DFT results

HfTaS2Se2 (Cm), As incorporated on the Se sublattice (next to 3 Ta), 1 in every 12 substituted
functional: optB88-vdW
remark: doubtful: it includes the strain energy of another functional's geometry
ΔE$_{sub}$: 1.1 eV

Ta$_{4}$InC$_{2}$As (P$\bar{6}$m2), Sb at the As position, 1 in 4
functional: r2SCAN+SOC
remark: doubtful: it includes the strain energy of another functional's geometry
ΔE$_{sub}$: 1.9 eV

TaNiAgAl (F$\bar{4}$3m), Au at the Ni position, 1 in 8
functional: PBEsol
ΔE$_{sub}$: 0.5 eV

CaNi$_{4}$Au$_{8}$ (C2/m), Pt at the Au position (14-fold site), 1 in 16
functional: HSE06
ΔE$_{sub}$: 0.0 eV

HgMgSeTe (R3m), In at the Hg position, 1 in 7
functional: WC
remark: doubtful: it includes the strain energy of another functional's geometry
ΔE$_{sub}$: -0.3 eV

orthorhombic ZnGeN$_{2}$ (Pna2$_{1}$), Sn at the Ge position, 1 in 8
functional: HSE06
remark: doubtful: it includes the strain energy of another functional's geometry
ΔE$_{sub}$: 1.4 eV

KZn2BO3Br2 (R32, #155), sulfur-on-oxygen substitution, 1 in every 12 substituted
functional: HSE06
ΔE$_{sub}$: 2.9 eV

BaZrO$_{3}$ (I4/mcm), C at the O position (6-fold site), 1 in 24
functional: LDA
remark: doubtful: it includes the strain energy of another functional's geometry
ΔE$_{sub}$: 10.0 eV

LaH$_{6}$P$_{3}$O$_{12}$ (P3), Si at the P position, 1 in 9
functional: r²SCAN
remark: doubtful: the cell isn't fully relaxed
ΔE$_{sub}$: 0.9 eV

Sr$_{3}$PdP$_{4}$ (Immm), Ba at the Sr position (8-fold site), 1 in 12
functional: PBEsol
ΔE$_{sub}$: 0.0 eV

zinc blende ZnS, Re at the Zn position, 1 in 16
functional: HSE06
remark: doubtful: it includes the strain energy of another functional's geometry
ΔE$_{sub}$: 5.0 eV

PbS (P2$_{1}$/m), Sn at the Pb position (6-fold site), 1 in 16
functional: r²SCAN
ΔE$_{sub}$: 0.4 eV

ZrPd$_{6}$Si$_{4}$ (P$\bar{6}$m2), Cd at the Pd position (11-fold site), 1 in 36
functional: rev-vdW-DF2
remark: doubtful: it includes the strain energy of another functional's geometry
ΔE$_{sub}$: 1.9 eV

α-La$_{2}$W$_{2}$O$_{9}$, Lu at the W position (6-fold site), 1 in 4
functional: r2SCAN+rVV10
remark: doubtful: it includes the strain energy of another functional's geometry
ΔE$_{sub}$: 4.2 eV

Ta$_{2}$W$_{2}$S$_{7}$Te (P3m1), Bi at the S position (site 5 of 7), 1 in 21
functional: HSE06+D3(BJ)
ΔE$_{sub}$: 2.1 eV

Ni$_{2}$Mn$_{3}$O$_{8}$ (C2/m), Sb at the Ni position, 1 in 8
functional: N12
remark: doubtful: it includes the strain energy of another functional's geometry
ΔE$_{sub}$: 0.1 eV

Y$_{2}$ScAg (P4/mmm), Ta at the Sc position, 1 in 8
functional: MACE-MPA-0 (machine-learned potential)
ΔE$_{sub}$: 0.7 eV

BaMgLaRuO$_{6}$ (I$\bar{4}$), Cs at the Ba position, 1 in 4
functional: PET-OMat-S (machine-learned potential)
remark: not the ground state
ΔE$_{sub}$: 4.4 eV

Zr$_{4}$InN$_{3}$ (P6$_{3}$/mmc), O at the N position (site 2 of 2), 1 in 18
functional: HSE06
ΔE$_{sub}$: -0.9 eV

Ca$_{5}$Bi$_{3}$O (Fmmm), Ge at the Bi position (9-fold site), 1 in 12
functional: PET-MAD-S 1.6 (machine-learned potential)
ΔE$_{sub}$: 0.7 eV

CuZn$_{15}$ (P$\bar{6}$m2), Ga at the Zn position (site 1 of 5), 1 in 45
functional: HSE06
remark: doubtful: it includes the strain energy of another functional's geometry
ΔE$_{sub}$: 0.3 eV

ScCo$_{2}$ZnGe$_{2}$ (P$\bar{3}$m1), Ga at the Zn position, 1 in 6
functional: LDA
remark: doubtful: it includes the strain energy of another functional's geometry
ΔE$_{sub}$: 0.0 eV

GaVO$_{4}$ (Cmcm), Ti at the vanadium position, 1 in 6
functional: r2SCAN+D3(BJ)-ATM
remark: doubtful: it includes the strain energy of another functional's geometry
ΔE$_{sub}$: 1.2 eV

Ti$_{2}$GaC MAX phase, Se at the C position, 1 in 8
functional: HSE06
ΔE$_{sub}$: 2.5 eV

zeta′-Au$_{5}$Sn, Fe at the Sn position, 1 in 4
functional: PBEsol
remark: doubtful
ΔE$_{sub}$: 1.2 eV

stannite Cu$_{2}$ZnSnS$_{4}$, Be at the Zn position, 1 in 4
functional: MACE-MPA-0 (machine-learned potential)
ΔE$_{sub}$: -0.3 eV

CuIn$_{2}$AsSe$_{2}$ (I$\bar{4}$m2), Br at the Se position, 1 in 10
functional: PET-MAD-S 1.6 (machine-learned potential)
ΔE$_{sub}$: 0.2 eV

2H-MoTe2 (P63/mmc), Pb substituting for Mo, 1 in 8
functional: PET-OMat-S (machine-learned potential)
remark: doubtful: it includes the strain energy of another functional's geometry
ΔE$_{sub}$: 3.1 eV

L12 VPt$_{3}$, Na at the Pt position, 1 in 24
functional: PBEsol
ΔE$_{sub}$: 1.9 eV

rhombohedral BiAlO$_{3}$ (R3c), Zr at the Al position, 1 in 8
functional: HSE06
remark: doubtful: it includes the strain energy of another functional's geometry
ΔE$_{sub}$: 0.8 eV

YSc$_{2}$N$_{3}$ (Pmmn), Hf at the Sc position (site 1 of 2), 1 in 8
functional: r²SCAN
remark: doubtful
ΔE$_{sub}$: -0.3 eV

ordered Ge$_{2.5}$Si$_{1.5}$C$_{3}$ (Cm), As at the Si position (site 3 of 3), 1 in 9
functional: r2SCAN+SOC
remark: doubtful: it includes the strain energy of another functional's geometry
ΔE$_{sub}$: 2.2 eV